Relaxed structures from a DFT study of B on Al's site next to Ca on Al's site in AlN (P63mc)

They can include metastable forms and reference structures, such as a clean host or a free molecule. Learned potentials proposed many of the starting structures, and made any amorphous part.

A periodic cell (Al148BCaN150, charge +1, net moment 2 μB), relaxed in HSE06:
300
Lattice="15.5237 0 0 -7.7618 13.4439 0 0 0 14.9044" pbc="T T T"
Al 0.032 1.813 0.003
Al 12.481 1.815 0.01
Al 10.873 4.474 0
Al -0.016 7.142 0
Al 3.12 7.166 -0.001
Al 1.534 9.706 0.005
Al 4.613 9.921 0.009
Al 7.755 9.865 0.002
Al 6.256 12.588 0.013
B 3.645 12.858 0.147
N 3.456 12.751 1.575
N 1.551 9.618 1.831
N -0.362 12.752 1.771
N 0.028 1.808 1.896
N 3.111 1.8 1.893
N 6.189 1.825 1.881
N 9.332 1.763 1.893
N 12.482 1.857 1.895
N -1.541 4.486 1.892
N 1.563 4.482 1.894
N 4.666 4.482 1.891
N 7.774 4.475 1.893
N 10.875 4.48 1.897
N -0.022 7.126 1.893
N 3.134 7.133 1.892
N -3.109 7.162 1.894
N 6.216 7.176 1.893
N 9.316 7.169 1.895
N -4.658 9.857 1.896
N -1.55 9.855 1.889
N 4.649 9.879 1.895
N 7.767 9.863 1.898
N -6.198 12.555 1.892
N -3.144 12.556 1.883
N 6.292 12.568 1.897
Ca 1.585 11.749 2.284
Al 4.748 11.673 2.449
Al 1.565 0.903 2.486
Al 4.647 0.906 2.486
Al 14.011 0.917 2.49
Al 7.731 1.021 2.528
Al 10.952 0.964 2.453
Al 0.012 3.596 2.485
Al 3.111 3.592 2.482
Al 6.207 3.615 2.488
Al 9.329 3.591 2.481
Al 12.442 3.619 2.497
Al -1.56 6.262 2.49
Al 1.558 6.273 2.478
Al 4.673 6.267 2.488
Al 7.766 6.276 2.481
Al 10.863 6.274 2.485
Al -3.113 8.947 2.482
Al -0.004 8.907 2.489
Al 3.111 8.915 2.488
Al 6.21 8.968 2.479
Al 9.312 8.957 2.485
Al -4.681 11.642 2.49
Al -1.675 11.605 2.525
Al 7.798 11.649 2.496
N 10.88 0.881 4.345
N 4.648 11.671 4.345
N 1.559 0.897 4.383
N 4.663 0.896 4.381
N 7.762 0.899 4.39
N 13.982 0.901 4.382
N 0.004 3.589 4.383
N 3.111 3.587 4.38
N 6.214 3.584 4.382
N 9.319 3.575 4.376
N 12.422 3.588 4.389
N -1.556 6.27 4.386
N 1.556 6.276 4.379
N 4.664 6.273 4.384
N 7.763 6.271 4.378
N 10.864 6.271 4.382
N -3.106 8.961 4.379
N -0.005 8.956 4.387
N 3.107 8.961 4.384
N 6.207 8.969 4.376
N 9.313 8.961 4.381
N -1.558 11.649 4.392
N -4.657 11.651 4.383
N 7.767 11.651 4.388
N 1.549 11.666 4.541
Al 0.009 1.798 4.972
Al 3.107 1.797 4.97
Al 6.205 1.799 4.987
Al 9.331 1.785 4.971
Al 12.429 1.792 4.967
Al -1.547 4.481 4.977
Al 1.558 4.485 4.967
Al 4.66 4.485 4.973
Al 7.768 4.481 4.97
Al 10.869 4.481 4.973
Al -3.107 7.166 4.97
Al 0.001 7.164 4.971
Al 3.108 7.171 4.971
Al 6.211 7.175 4.969
Al 9.313 7.169 4.97
Al -1.551 9.847 4.98
Al -4.659 9.855 4.97
Al 1.551 9.863 4.983
Al 4.651 9.869 4.956
Al 7.761 9.858 4.972
Al -0.001 12.545 5.017
Al 3.105 12.547 5.011
Al -6.209 12.551 4.977
Al -3.113 12.551 4.984
Al 6.211 12.553 4.964
N 0.001 1.793 6.868
N 3.107 1.794 6.865
N 6.211 1.796 6.876
N 9.321 1.786 6.866
N 12.419 1.792 6.863
N -1.552 4.477 6.871
N 1.555 4.481 6.864
N 4.661 4.482 6.868
N 7.766 4.48 6.867
N 10.865 4.478 6.869
N -3.109 7.167 6.865
N -0.003 7.163 6.867
N 3.109 7.169 6.869
N 6.212 7.174 6.867
N 9.313 7.169 6.866
N 1.55 9.839 6.889
N -4.662 9.858 6.865
N -1.557 9.858 6.874
N 4.656 9.868 6.859
N 7.759 9.86 6.868
N -6.212 12.549 6.87
N -3.113 12.549 6.873
N 6.208 12.548 6.862
N -0.025 12.561 6.905
N 3.122 12.559 6.9
Al 1.554 6.273 7.45
Al 1.548 11.647 7.425
Al 1.554 0.899 7.453
Al 4.655 0.899 7.456
Al 7.763 0.904 7.471
Al 10.874 0.901 7.47
Al 13.973 0.896 7.453
Al 0.004 3.586 7.453
Al 3.107 3.588 7.452
Al 6.211 3.591 7.457
Al 9.316 3.582 7.457
Al 12.42 3.583 7.455
Al -1.556 6.27 7.451
Al 4.66 6.276 7.452
Al 7.761 6.275 7.454
Al 10.863 6.272 7.453
Al -3.112 8.958 7.451
Al -0.003 8.953 7.455
Al 3.109 8.961 7.456
Al 6.205 8.967 7.453
Al 9.31 8.961 7.452
Al -4.666 11.648 7.454
Al -1.566 11.649 7.467
Al 4.665 11.652 7.467
Al 7.759 11.652 7.453
N 1.553 0.898 9.349
N 4.655 0.899 9.35
N 0.002 3.586 9.349
N 3.107 3.588 9.349
N -1.559 6.268 9.348
N 1.554 6.274 9.346
N 10.861 6.269 9.35
N -3.117 8.956 9.346
N 9.307 8.961 9.35
N -4.668 11.648 9.349
N 1.541 11.647 9.342
N 7.766 0.904 9.371
N 10.869 0.896 9.364
N 13.971 0.896 9.354
N 6.212 3.59 9.353
N 9.314 3.578 9.357
N 12.417 3.578 9.355
N 4.66 6.276 9.35
N 7.759 6.273 9.354
N -0.01 8.954 9.351
N 3.112 8.965 9.358
N 6.202 8.968 9.355
N -1.568 11.647 9.361
N 4.657 11.654 9.362
N 7.753 11.654 9.353
Al 0.002 1.795 9.932
Al 3.103 1.797 9.934
Al 6.204 1.799 9.932
Al 12.421 1.789 9.945
Al -1.552 4.477 9.931
Al 1.554 4.483 9.933
Al 4.657 4.486 9.933
Al 7.765 4.482 9.939
Al 10.866 4.479 9.936
Al -3.11 7.164 9.932
Al -0.004 7.16 9.927
Al 3.105 7.169 9.93
Al 6.209 7.175 9.938
Al 9.311 7.169 9.936
Al -1.565 9.847 9.923
Al -4.666 9.855 9.933
Al 1.545 9.851 9.915
Al 7.757 9.86 9.935
Al -0.01 12.544 9.919
Al 3.092 12.54 9.92
Al -6.217 12.55 9.932
Al -3.122 12.55 9.927
Al 6.205 12.55 9.944
Al 9.326 1.792 9.951
Al 4.657 9.868 9.95
N 0.005 1.797 11.831
N 3.105 1.798 11.832
N 6.205 1.799 11.828
N -1.554 4.472 11.829
N 1.556 4.484 11.831
N 4.66 4.487 11.831
N 7.772 4.477 11.841
N 10.867 4.476 11.835
N -3.112 7.163 11.83
N -0.006 7.154 11.822
N 3.106 7.172 11.827
N 6.209 7.183 11.84
N 9.312 7.169 11.834
N -1.57 9.845 11.817
N 1.538 9.844 11.82
N -4.667 9.856 11.831
N 7.755 9.862 11.834
N -0.024 12.545 11.831
N 3.068 12.528 11.825
N -6.222 12.552 11.83
N -3.13 12.553 11.821
N 6.193 12.553 11.85
N 9.343 1.776 11.862
N 12.416 1.778 11.851
N 4.651 9.892 11.862
Al 10.887 0.847 12.431
Al 1.555 0.9 12.414
Al 4.652 0.899 12.408
Al 7.76 0.908 12.38
Al 13.986 0.905 12.421
Al 0.005 3.59 12.415
Al 3.108 3.591 12.416
Al 6.21 3.593 12.412
Al 9.325 3.576 12.426
Al 12.419 3.581 12.411
Al -1.559 6.265 12.41
Al 1.553 6.276 12.414
Al 4.658 6.279 12.414
Al 7.761 6.276 12.419
Al 10.861 6.269 12.416
Al -0.02 8.944 12.389
Al -3.12 8.952 12.413
Al 3.103 8.962 12.401
Al 6.201 8.978 12.427
Al 9.305 8.961 12.417
Al -4.676 11.648 12.408
Al -1.592 11.635 12.369
Al 1.524 11.63 12.373
Al 4.623 11.691 12.433
Al 7.753 11.653 12.411
N 1.565 0.899 14.314
N 4.664 0.897 14.312
N 7.768 0.922 14.278
N 14.008 0.917 14.32
N 9.341 3.534 14.329
N 0.01 3.596 14.314
N 3.114 3.592 14.314
N 6.216 3.595 14.309
N 12.418 3.577 14.308
N -1.566 6.262 14.306
N 1.557 6.284 14.315
N 4.666 6.28 14.309
N 7.76 6.273 14.319
N 10.858 6.262 14.316
N -0.044 8.929 14.28
N -3.125 8.951 14.314
N 3.121 8.965 14.289
N 6.178 9.011 14.327
N 9.299 8.96 14.316
N 1.292 11.503 14.304
N -4.683 11.644 14.306
N -1.626 11.628 14.266
N 7.751 11.654 14.309
N 10.961 0.718 14.369
N 4.549 11.826 14.369
Al -0.153 12.605 14.777
Al 9.353 1.727 14.901
Al 3.112 1.802 14.9
Al 6.205 1.817 14.883
Al -1.547 4.48 14.901
Al 1.563 4.49 14.902
Al 4.664 4.492 14.898
Al 7.776 4.471 14.897
Al -3.113 7.159 14.899
Al 6.204 7.19 14.899
Al 9.311 7.168 14.902
Al -1.573 9.842 14.887
Al -4.671 9.853 14.899
Al -3.151 12.549 14.885
Al -6.216 12.553 14.899

A periodic cell (Al148BCaN150, net moment 1 μB), relaxed in HSE06:
300
Lattice="15.5237 0 0 -7.7618 13.4439 0 0 0 14.9044" pbc="T T T"
Al 9.345 1.72 0.007
Al 0.034 1.813 0.006
Al 3.118 1.799 0.001
Al 6.215 1.806 0
Al 12.478 1.815 0.013
Al -1.548 4.481 0
Al 1.564 4.49 0.002
Al 4.668 4.488 -0.001
Al 10.87 4.473 0.005
Al -0.017 7.146 0.003
Al -3.113 7.163 -0.001
Al 3.118 7.169 0
Al 9.311 7.169 0
Al 1.526 9.717 0
Al -4.668 9.856 -0.001
Al 4.609 9.923 0.007
Al 7.756 9.866 0.005
Al -3.134 12.546 0.003
Al -6.208 12.552 0
Al -0.136 12.597 0
Al 6.258 12.588 0.014
B 3.653 12.865 0.145
N 3.487 12.769 1.568
N 1.552 9.586 1.818
N -0.236 12.684 1.818
N 0.028 1.809 1.899
N 3.11 1.801 1.897
N 6.187 1.844 1.893
N 9.329 1.772 1.896
N 12.484 1.862 1.898
N -1.543 4.487 1.895
N 1.562 4.482 1.897
N 4.665 4.487 1.895
N 7.772 4.483 1.895
N 10.871 4.483 1.901
N -0.026 7.123 1.896
N 3.138 7.125 1.893
N -3.112 7.166 1.898
N 6.215 7.179 1.895
N 9.314 7.171 1.897
N -4.665 9.856 1.898
N -1.556 9.857 1.892
N 4.646 9.882 1.896
N 7.764 9.863 1.901
N -3.159 12.549 1.896
N -6.2 12.554 1.895
N 6.302 12.57 1.898
Ca 1.658 11.713 2.339
Al 10.941 0.97 2.446
Al 4.758 11.68 2.447
Al 1.569 0.901 2.487
Al 4.659 0.899 2.478
Al 7.713 0.928 2.484
Al 14.01 0.919 2.49
Al 0.012 3.598 2.487
Al 3.114 3.591 2.483
Al 6.208 3.606 2.49
Al 9.319 3.58 2.48
Al 12.438 3.622 2.498
Al -1.564 6.265 2.491
Al 1.556 6.275 2.478
Al 4.674 6.264 2.49
Al 7.765 6.276 2.482
Al 10.862 6.276 2.487
Al -0.011 8.916 2.482
Al 3.107 8.906 2.484
Al -3.107 8.962 2.482
Al 6.207 8.97 2.48
Al 9.313 8.958 2.487
Al -4.671 11.647 2.491
Al 7.803 11.65 2.498
Al -1.599 11.666 2.482
N 10.88 0.88 4.344
N 4.649 11.673 4.344
N 1.557 0.898 4.385
N 4.66 0.898 4.381
N 7.759 0.901 4.384
N 13.981 0.903 4.383
N 0.003 3.59 4.385
N 3.11 3.589 4.383
N 6.213 3.592 4.387
N 9.318 3.579 4.378
N 12.421 3.589 4.391
N -1.559 6.27 4.389
N 1.555 6.276 4.381
N 4.664 6.274 4.387
N 7.762 6.274 4.382
N 10.863 6.272 4.384
N -3.109 8.96 4.381
N -0.005 8.956 4.386
N 3.107 8.959 4.384
N 6.205 8.97 4.378
N 9.31 8.961 4.384
N -4.664 11.649 4.389
N -1.561 11.651 4.386
N 7.766 11.651 4.391
N 1.561 11.657 4.6
Al 0.009 1.798 4.973
Al 3.111 1.796 4.967
Al 6.211 1.796 4.971
Al 9.319 1.78 4.955
Al 12.424 1.792 4.965
Al -1.549 4.482 4.978
Al 1.558 4.486 4.967
Al 4.661 4.484 4.973
Al 7.766 4.48 4.97
Al 10.865 4.481 4.973
Al -3.108 7.17 4.97
Al -0.002 7.168 4.969
Al 3.108 7.17 4.971
Al 6.211 7.175 4.97
Al 9.312 7.17 4.971
Al -4.659 9.857 4.97
Al -1.552 9.859 4.965
Al 1.549 9.856 4.996
Al 4.648 9.87 4.955
Al 7.76 9.859 4.973
Al -3.108 12.548 4.969
Al -0.005 12.547 4.996
Al -6.208 12.551 4.978
Al 3.109 12.551 5.025
Al 6.211 12.553 4.965
N 0.001 1.794 6.87
N 3.105 1.796 6.865
N 6.209 1.799 6.87
N 9.322 1.788 6.86
N 12.42 1.794 6.863
N -1.552 4.477 6.872
N 1.555 4.481 6.865
N 4.66 4.483 6.87
N 7.766 4.482 6.869
N 10.865 4.479 6.87
N -3.109 7.167 6.867
N -0.004 7.16 6.867
N 3.11 7.167 6.87
N 6.211 7.175 6.869
N 9.312 7.169 6.868
N 1.551 9.827 6.899
N -4.663 9.857 6.867
N -1.558 9.856 6.867
N 4.656 9.869 6.86
N 7.759 9.86 6.871
N -3.116 12.55 6.867
N 6.21 12.549 6.863
N -6.213 12.551 6.872
N -0.029 12.563 6.899
N 3.132 12.564 6.91
Al 4.657 0.898 7.449
Al 1.553 6.274 7.449
Al -3.11 8.96 7.448
Al 1.546 11.648 7.403
Al 1.555 0.899 7.453
Al 7.761 0.904 7.459
Al 10.872 0.905 7.47
Al 13.972 0.897 7.453
Al 0.003 3.587 7.453
Al 3.107 3.587 7.452
Al 6.211 3.588 7.454
Al 9.315 3.579 7.454
Al 12.419 3.584 7.454
Al -1.556 6.271 7.451
Al 4.66 6.275 7.454
Al 7.761 6.274 7.455
Al 10.863 6.272 7.453
Al -0.008 8.952 7.454
Al 3.11 8.959 7.459
Al 6.204 8.967 7.454
Al 9.311 8.962 7.453
Al -4.662 11.65 7.451
Al -1.566 11.65 7.454
Al 4.667 11.653 7.471
Al 7.76 11.653 7.454
N 4.657 0.899 9.346
N 3.107 3.587 9.35
N -1.559 6.268 9.348
N 1.554 6.273 9.346
N -3.117 8.956 9.344
N -0.013 8.952 9.349
N -4.666 11.649 9.348
N -1.569 11.646 9.349
N 1.543 11.646 9.327
N 1.554 0.899 9.351
N 7.767 0.906 9.359
N 10.869 0.899 9.364
N 13.972 0.897 9.355
N 0.003 3.586 9.351
N 6.212 3.588 9.352
N 9.315 3.578 9.356
N 12.418 3.579 9.355
N 4.661 6.275 9.352
N 7.759 6.273 9.355
N 10.861 6.269 9.351
N 3.115 8.963 9.359
N 6.203 8.967 9.356
N 9.307 8.961 9.351
N 4.66 11.653 9.364
N 7.755 11.654 9.355
Al 0.004 1.795 9.934
Al 3.107 1.795 9.935
Al 6.208 1.795 9.932
Al 12.42 1.789 9.947
Al -1.553 4.478 9.933
Al 1.556 4.483 9.935
Al 4.659 4.483 9.935
Al 7.765 4.48 9.94
Al 10.865 4.478 9.937
Al -3.11 7.167 9.933
Al -0.004 7.161 9.928
Al 3.106 7.168 9.933
Al 6.209 7.174 9.94
Al 9.312 7.169 9.937
Al -4.663 9.857 9.933
Al -1.565 9.852 9.924
Al 1.544 9.854 9.908
Al 7.758 9.86 9.937
Al -3.115 12.549 9.928
Al -0.009 12.544 9.908
Al 3.089 12.539 9.914
Al -6.213 12.55 9.933
Al 6.206 12.551 9.947
Al 9.321 1.789 9.952
Al 4.657 9.868 9.952
N 0.007 1.797 11.832
N 3.109 1.797 11.833
N 6.21 1.795 11.828
N -1.554 4.473 11.831
N 1.558 4.484 11.833
N 4.662 4.485 11.832
N 7.772 4.476 11.841
N 10.866 4.476 11.835
N -3.111 7.164 11.83
N -0.006 7.153 11.821
N 3.106 7.17 11.828
N 6.21 7.183 11.841
N 9.312 7.169 11.835
N -1.569 9.85 11.816
N 1.539 9.842 11.809
N -4.666 9.857 11.831
N 7.756 9.862 11.835
N -0.022 12.545 11.809
N 3.069 12.528 11.819
N -6.218 12.552 11.831
N -3.123 12.552 11.821
N 9.34 1.773 11.861
N 12.417 1.779 11.85
N 4.653 9.891 11.861
N 6.196 12.554 11.85
Al 10.884 0.846 12.432
Al 1.559 0.9 12.418
Al 4.659 0.896 12.417
Al 7.76 0.892 12.4
Al 13.986 0.905 12.424
Al 0.006 3.59 12.418
Al 3.111 3.589 12.419
Al 6.212 3.586 12.417
Al 9.323 3.571 12.429
Al 12.418 3.581 12.413
Al -1.559 6.267 12.413
Al 1.552 6.277 12.417
Al 4.658 6.277 12.417
Al 7.761 6.274 12.422
Al 10.862 6.269 12.419
Al -0.02 8.947 12.39
Al -3.116 8.957 12.417
Al 3.1 8.964 12.4
Al 6.201 8.978 12.429
Al 9.307 8.962 12.419
Al -1.576 11.642 12.389
Al 1.519 11.632 12.373
Al -4.667 11.65 12.413
Al 4.621 11.692 12.432
Al 7.757 11.654 12.414
N 1.567 0.9 14.316
N 4.666 0.896 14.317
N 7.771 0.91 14.286
N 14.01 0.919 14.322
N 9.34 3.534 14.329
N 0.01 3.597 14.316
N 3.114 3.591 14.317
N 6.217 3.591 14.31
N 12.418 3.579 14.31
N -1.567 6.261 14.308
N 1.556 6.283 14.317
N 4.666 6.279 14.311
N 7.759 6.273 14.32
N 10.858 6.263 14.318
N -0.047 8.923 14.276
N -3.124 8.952 14.315
N 3.12 8.965 14.286
N 6.178 9.011 14.329
N 9.299 8.961 14.318
N 1.289 11.5 14.276
N -4.676 11.646 14.308
N -1.61 11.631 14.276
N 7.756 11.655 14.31
N 10.966 0.722 14.364
N 4.555 11.825 14.364
Al 7.775 4.468 14.902
Al 6.204 7.19 14.902
Al -1.569 9.85 14.897

A periodic cell (Al148BCaN150, charge -1), relaxed in HSE06:
300
Lattice="15.5237 0 0 -7.7618 13.4439 0 0 0 14.9044" pbc="T T T"
Al 9.342 1.701 0.001
Al 0.029 1.81 0.007
Al 3.117 1.797 0.002
Al 6.219 1.79 0
Al 12.467 1.802 0.015
Al -1.553 4.478 0.001
Al 1.561 4.491 0.002
Al 4.666 4.487 -0.001
Al 10.867 4.467 0.004
Al -3.114 7.162 -0.001
Al -0.017 7.154 0.003
Al 3.107 7.181 0
Al 9.307 7.167 0
Al -4.67 9.857 -0.001
Al 4.591 9.93 0.001
Al 7.749 9.868 0.004
Al -3.128 12.542 0.003
Al -6.213 12.551 0.001
Al 6.241 12.586 0.015
B 3.58 12.823 0.132
N 3.513 12.785 1.578
N 1.545 9.565 1.803
N -0.259 12.689 1.803
N 0.028 1.81 1.901
N 3.108 1.801 1.898
N 6.182 1.846 1.894
N 9.328 1.769 1.895
N 12.488 1.87 1.902
N -1.544 4.487 1.897
N 1.561 4.481 1.898
N 4.663 4.486 1.896
N 7.77 4.482 1.896
N 10.868 4.482 1.902
N -0.032 7.115 1.898
N 3.137 7.121 1.894
N -3.116 7.163 1.899
N 6.213 7.178 1.896
N 9.311 7.169 1.897
N -4.67 9.854 1.899
N -1.564 9.853 1.891
N 4.643 9.884 1.895
N 7.762 9.861 1.902
N -3.169 12.549 1.898
N -6.202 12.553 1.897
N 6.311 12.57 1.902
Ca 1.66 11.714 2.219
Al 10.946 0.966 2.441
Al 4.756 11.687 2.441
Al 1.567 0.9 2.486
Al 4.66 0.896 2.475
Al 7.711 0.918 2.471
Al 14.007 0.918 2.487
Al 0.01 3.598 2.486
Al 3.112 3.59 2.482
Al 6.206 3.603 2.488
Al 9.317 3.573 2.476
Al 12.436 3.623 2.498
Al -1.566 6.264 2.491
Al 1.553 6.278 2.475
Al 4.67 6.264 2.488
Al 7.762 6.275 2.481
Al 10.859 6.274 2.486
Al -0.011 8.916 2.469
Al 3.097 8.909 2.471
Al -3.109 8.961 2.479
Al 6.2 8.972 2.476
Al 9.309 8.957 2.486
Al -4.673 11.646 2.491
Al 7.802 11.649 2.498
Al -1.599 11.667 2.469
N 10.883 0.886 4.343
N 4.655 11.672 4.343
N 1.557 0.897 4.386
N 4.658 0.898 4.381
N 7.757 0.904 4.376
N 13.982 0.903 4.384
N 0.002 3.59 4.386
N 3.109 3.588 4.383
N 6.211 3.592 4.387
N 9.317 3.579 4.377
N 12.42 3.592 4.393
N -1.561 6.269 4.39
N 1.553 6.276 4.381
N 4.663 6.273 4.387
N 7.76 6.274 4.381
N 10.86 6.271 4.385
N -3.113 8.959 4.381
N -0.009 8.954 4.38
N 3.108 8.957 4.376
N 6.205 8.969 4.377
N 9.308 8.96 4.385
N -4.666 11.648 4.39
N -1.565 11.649 4.38
N 7.767 11.65 4.393
N 1.564 11.659 4.539
Al 9.318 1.777 4.948
Al 4.645 9.871 4.948
Al 0.008 1.798 4.972
Al 3.111 1.795 4.966
Al 6.212 1.793 4.967
Al 12.423 1.792 4.963
Al -1.551 4.483 4.978
Al 1.556 4.487 4.966
Al 4.66 4.484 4.972
Al 7.765 4.479 4.968
Al 10.863 4.479 4.971
Al -3.11 7.17 4.969
Al -0.003 7.171 4.965
Al 3.106 7.174 4.967
Al 6.208 7.176 4.968
Al 9.31 7.169 4.97
Al -4.661 9.856 4.969
Al -1.552 9.86 4.958
Al 1.548 9.866 4.965
Al 7.757 9.858 4.971
Al -6.208 12.55 4.978
Al -3.106 12.546 4.965
Al 0.003 12.542 4.965
Al 3.102 12.547 4.997
Al 6.21 12.553 4.963
N 0.001 1.794 6.87
N 3.105 1.795 6.865
N 6.209 1.797 6.868
N 9.32 1.787 6.855
N 12.419 1.793 6.862
N -1.553 4.478 6.873
N 1.554 4.481 6.865
N 4.658 4.483 6.87
N 7.765 4.481 6.868
N 10.864 4.479 6.87
N -3.111 7.167 6.867
N -0.005 7.163 6.865
N 3.108 7.169 6.868
N 6.21 7.174 6.868
N 9.31 7.169 6.869
N 1.55 9.833 6.877
N -4.664 9.856 6.867
N -1.558 9.857 6.863
N 4.654 9.868 6.855
N 7.757 9.859 6.87
N -6.214 12.55 6.873
N -3.115 12.549 6.865
N 6.21 12.549 6.862
N -0.024 12.56 6.877
N 3.128 12.562 6.89
Al 4.658 0.896 7.448
Al 1.552 6.276 7.448
Al -3.108 8.962 7.447
Al -0.003 8.959 7.45
Al 1.546 11.648 7.401
Al -1.558 11.652 7.45
Al 1.554 0.899 7.454
Al 7.762 0.895 7.454
Al 10.87 0.899 7.464
Al 13.97 0.896 7.453
Al 0.002 3.587 7.454
Al 3.106 3.587 7.452
Al 6.21 3.585 7.453
Al 9.313 3.576 7.452
Al 12.417 3.582 7.454
Al -1.556 6.273 7.451
Al 4.657 6.276 7.453
Al 7.759 6.273 7.455
Al 10.862 6.271 7.454
Al 3.103 8.965 7.454
Al 6.2 8.968 7.452
Al 9.309 8.962 7.454
Al -4.661 11.65 7.451
Al 4.66 11.654 7.464
Al 7.758 11.653 7.454
N 4.656 0.898 9.344
N 3.105 3.586 9.35
N -1.559 6.269 9.347
N 1.552 6.273 9.344
N -3.116 8.957 9.343
N -0.008 8.957 9.347
N -4.665 11.649 9.347
N -1.562 11.648 9.347
N 1.543 11.647 9.316
N 1.553 0.898 9.351
N 7.767 0.899 9.356
N 10.867 0.895 9.357
N 13.97 0.897 9.354
N 0.001 3.586 9.351
N 6.21 3.586 9.35
N 9.313 3.577 9.354
N 12.416 3.578 9.354
N 4.658 6.275 9.35
N 7.757 6.272 9.355
N 10.86 6.269 9.351
N 3.108 8.967 9.356
N 6.201 8.967 9.354
N 9.306 8.961 9.351
N 4.656 11.654 9.357
N 7.754 11.654 9.354
Al 0.001 1.794 9.936
Al 3.107 1.794 9.936
Al 6.21 1.79 9.933
Al 12.415 1.785 9.947
Al -1.554 4.479 9.935
Al 1.554 4.484 9.936
Al 4.658 4.483 9.936
Al 7.763 4.477 9.941
Al 10.863 4.476 9.938
Al -3.11 7.168 9.935
Al -0.004 7.167 9.93
Al 3.102 7.174 9.933
Al 6.206 7.175 9.941
Al 9.31 7.169 9.939
Al -4.663 9.857 9.935
Al -1.561 9.855 9.927
Al 1.544 9.868 9.933
Al 7.755 9.86 9.938
Al -6.214 12.549 9.935
Al -3.11 12.547 9.93
Al 0.003 12.537 9.933
Al 3.081 12.535 9.93
Al 6.2 12.549 9.947
Al 9.32 1.784 9.952
Al 4.652 9.87 9.952
N 0.004 1.796 11.833
N 3.107 1.796 11.833
N 6.208 1.793 11.825
N 12.415 1.779 11.848
N -1.556 4.473 11.831
N 1.555 4.483 11.833
N 4.661 4.484 11.832
N 7.77 4.475 11.841
N 10.864 4.475 11.835
N -3.113 7.163 11.831
N -0.007 7.156 11.82
N 3.104 7.17 11.825
N 6.207 7.181 11.841
N 9.309 7.168 11.836
N -1.571 9.849 11.814
N -4.668 9.856 11.831
N 1.539 9.856 11.827
N 7.754 9.861 11.835
N -0.01 12.539 11.827
N 3.068 12.527 11.819
N -6.219 12.55 11.831
N -3.122 12.55 11.82
N 6.195 12.552 11.848
N 9.338 1.774 11.856
N 4.652 9.89 11.856
Al 10.879 0.838 12.44
Al 1.557 0.898 12.419
Al 4.66 0.892 12.419
Al 7.761 0.884 12.409
Al 13.98 0.902 12.426
Al 0.003 3.589 12.419
Al 3.108 3.588 12.421
Al 6.211 3.581 12.42
Al 9.321 3.566 12.431
Al 12.416 3.577 12.417
Al -1.558 6.269 12.417
Al 1.55 6.28 12.419
Al 4.653 6.278 12.42
Al 7.757 6.272 12.424
Al 10.861 6.268 12.421
Al -3.114 8.958 12.42
Al -0.017 8.955 12.404
Al 3.093 8.969 12.409
Al 6.195 8.979 12.431
Al 9.305 8.962 12.421
Al -1.568 11.642 12.404
Al -4.665 11.65 12.417
Al 4.612 11.692 12.44
Al 7.753 11.654 12.417
Al 1.531 11.64 12.523
N 1.564 0.9 14.317
N 4.66 0.896 14.317
N 7.764 0.904 14.286
N 14.009 0.919 14.323
N 9.337 3.531 14.329
N 0.008 3.595 14.317
N 3.111 3.59 14.318
N 6.213 3.586 14.312
N 12.416 3.574 14.311
N -1.571 6.256 14.31
N 1.552 6.278 14.317
N 4.659 6.278 14.312
N 7.755 6.271 14.321
N 10.854 6.26 14.319
N -3.13 8.949 14.315
N -0.056 8.91 14.28
N 3.112 8.962 14.286
N 6.173 9.01 14.329
N 9.295 8.96 14.319
N -4.683 11.646 14.31
N -1.626 11.63 14.28
N 7.75 11.656 14.311
N 10.965 0.732 14.364
N 1.429 11.581 14.376
N 4.563 11.82 14.364
Al 7.772 4.462 14.901
Al 6.197 7.19 14.901
Al 1.509 9.804 14.87
Al -1.564 9.853 14.89
Al -0.07 12.539 14.87
